Simulation summary

Q: What does HSE06+D3 give for a two-dimensional (2D) nanosheet of ZrHfS3Te (Pm) (1 layer thick)?
A: The electron affinity χ is 4.84 eV.

Q: What does rMS-RPBEl give for CuPd2Ta(110) surface (P4/mmm) (d_slab = 8.0 Å) (remark: doubtful: it includes the strain energy of another functional's geometry)?
A: The surface energy per unit area is 2.00 J/m².

Q: What does DD-RSH-CAM give for Tl4ZnHgSn2S8 (P2)?
A: The calculated Eg is 2.74 eV.

Task: estimate the HSE12 result for Ga2Pt2Rh(10-11) surface (P-3m1) (d_slab = 8.8 Å).
Answer: work function φ 5.07 eV

Task: estimate the PET-MAD-S 1.6 (machine-learned potential) result for AlTiN (I-4m2).
Answer: c44 92.68 GPa, Poisson's ratio νH in the Hill approximation 0.328, polycrystalline P-wave velocity 7.673 km s⁻¹, aggregate shear-wave velocity VS 3.885 km s⁻¹ and ΘD (elastic) 569.3 K

Task: estimate the PET-OMAD-S+D3(BJ) (machine-learned potential) result for Sc2Sb2Se3Te3 (Cm).
Answer: bulk elastic modulus 50 GPa

Task: estimate the GGA-PBEsol result for HfSe4 (P4/mcc).
Answer: electronic DOS in a window of about ±0.4 eV centered on the Fermi energy 0.182 states/eV per atom, modulus of rigidity (Hill average) 33.77 GPa, Hill Young's modulus EH 77.93 GPa, c11 101.8 GPa, c12 18.16 GPa and c13 -0.80 GPa

Q: What does GGA-PBEsol give for YNa2KCl6 (R3)?
A: The calculated widest gap in the density of states around EF is 5.343 eV and the calculated electronic gap between occupied and empty levels is 5.343 eV.

Task: estimate the HSE result for GaKPo2(101) surface (I4/mcm) (d_slab = 8.2 Å).
Answer: calculated Eg 1.70 eV

Q: What does r²SCAN give for the neutral point defect Co(Nb) in GaCoRhNb (I-4m2) (calculated in a cell of 32 atoms)?
A: The electronic DOS in a window of about ±0.4 eV centered on the Fermi energy is 0.530 states/eV per atom.

Task: estimate the r²SCAN result for PtTaSi (Pnma).
Answer: volume 15.1 Å³/atom

Task: estimate the r²SCAN result for Zn3AuMg4(10-10) surface (R-3m) (d_slab = 5.3 Å).
Answer: mean nearest-neighbor separation 2.750 Å, extent of the slab's atomic coordinates along the surface normal 3.985 Å and smallest interatomic separation 2.707 Å

Q: What does r²SCAN give for a neutral P interstitial in InGaAl2P4 (I-4) (32-atom cell)?
A: The displacement d_max of the most displaced host atom is 1.141 Å.

Task: estimate the HSE result for Cs2Pb2STe2 (C2/m).
Answer: ΔEf -0.79 eV atom⁻¹

Task: estimate the r2SCAN+D3(BJ) result for InRhLa(10-10) surface (P-62m) (d_slab = 6.5 Å).
Answer: surface energy per unit area 1.31 J/m²

Task: estimate the TASK result for NbO2I (Pnma).
Answer: median optical transition energy 5.932 eV